{"compound": "Bi4Ti3O12", "space_group": "#7", "system": "excess electron self-trapped as a small polaron", "method": "r2SCAN", "trapping energy [eV]": 0.25, "level below conduction band [eV]": 0.74, "distortion energy [eV]": 0.49}